We ran DFT (r2SCAN) on the 193Ir Mössbauer spectrum of LiNd2IrO6 (P2_1/c) and found that its iridium quadrupole splitting Δ is 3.78 mm/s, its electric field gradient V_zz at Ir is 24.3 ×10²¹ V/m² and its electric field gradient asymmetry η at the iridium nucleus is 0.20.

We ran DFT (r2SCAN) on the 193Ir Mössbauer spectrum of Zr4IrCu (Cmmm) and found that its iridium quadrupole splitting Δ is -1.30 mm/s, its electric field gradient V_zz at Ir is -7.76 ×10²¹ V/m² and its electric field gradient asymmetry η at the iridium nucleus is 0.72.

We ran DFT (r2SCAN) on the 197Au Mössbauer spectrum of Ti3Mn2Au (P4/mmm) and found that its gold quadrupole splitting Δ is -1.71 mm/s, its electric field gradient V_zz at Au is -16.2 ×10²¹ V/m² and its electric field gradient asymmetry η at the gold nucleus is 0.00.

When the 193Ir Mössbauer spectrum of ScIrAs (P-62m) is calculated with DFT (r2SCAN), the iridium quadrupole splitting Δ is -1.03 mm/s, the electric field gradient V_zz at Ir is -6.49 ×10²¹ V/m² and the electric field gradient asymmetry η at the iridium nucleus is 0.43.

We ran r2SCAN+rVV10 on the 197Au Mössbauer spectrum of Sr4AuBi2Sb2 (C2/m) and found that its gold quadrupole splitting Δ is -6.34 mm/s, its electric field gradient V_zz at Au is -59.5 ×10²¹ V/m² and its electric field gradient asymmetry η at the gold nucleus is 0.18.

We ran DFT (r2SCAN) on the 193Ir Mössbauer spectrum of LaHfIr2Al (I-4m2) and found that its iridium quadrupole splitting Δ is -5.03 mm/s, its electric field gradient V_zz at Ir is -29.8 ×10²¹ V/m² and its electric field gradient asymmetry η at the iridium nucleus is 0.77.

We ran DFT (r2SCAN) on the 193Ir Mössbauer spectrum of Y3Mg3IrCuAl (P-6) and found that its iridium quadrupole splitting Δ is 4.57 mm/s, its electric field gradient V_zz at Ir is 29.6 ×10²¹ V/m² and its electric field gradient asymmetry η at the iridium nucleus is 0.00.

We ran DFT (r2SCAN) on the 197Au Mössbauer spectrum of IrAuIn3 (P2) and found that its gold quadrupole splitting Δ is -3.15 mm/s, its electric field gradient V_zz at Au is -28.8 ×10²¹ V/m² and its electric field gradient asymmetry η at the gold nucleus is 0.44.